| formula | system | theory | remark | result |
|---|---|---|---|---|
| NH₄⁺-assisted cleavage by F⁻ of the Si–O bond in a Si(OSiH₃)₂F-OSiH₃ cluster representing SiO₂ in water | associative alternative to the most favorable pathway found, 1 M etchant as a preformed complex, 3 added explicit waters | PBE0-D3(BJ)/SMD//B3LYP-D4 | this method missed its lab check | Δ‡G at 25 °C (greatest increase from the reactants or any preceding local minimum) 75.3 kJ/mol |
| NH₃-mediated Ti–O bond scission in the TiO₂ model cluster Ti(OH)₃-OTi(OH)₃ in water | 3 additional explicit waters, etchant concentration 1 mol L⁻¹, via initial coordination of the entering ligand to the metal, not the lowest route located | ωB97M-V/SMD//B3LYP-D4 | this method missed its lab check; the metal has fewer neighbors than in many solids, so may react far more easily than its film; the metal may hold too few waters; ωB97M-V's barriers on metals are below measured ones; forms with a further bridge, which can be much lower, were left out | Δ‡G at 25 °C (greatest increase from the reactants or any preceding local minimum) 55.4 kJ/mol |
| aqueous cleavage of the Si-H bond of Si(SiH3)(CH3)(OH)-H (a cluster model of silicon with carbon) by F⁻ | 1 M etchant, 3 more waters treated explicitly, associative channel, distinct from the lowest-lying path found | ωB97M-V/SMD//B3LYP-D4 | this method missed its lab check | Δ‡G at 25 °C (greatest increase from the reactants or any preceding local minimum) 87.2 kJ/mol |
| the aqueous cleavage of the Si-Ge bond of SiH(GeH3)2-GeH3 (a cluster model of SiGe) by HF | 3 further explicit waters, etchant at 1 mol/L, associative path | ωB97M-V/C-PCM//B3LYP-D4 | this method missed its lab check; ωB97M-V's barriers for Ge and SiGe are far above those from measured etch rates | Δ‡G at 25 °C (greatest increase from the reactants or any preceding local minimum) 124.8 kJ/mol; log10 of the pseudo-first-order Eyring rate constant per bond in s⁻¹ at 25 °C and 1 mol/L etchant -9.1 |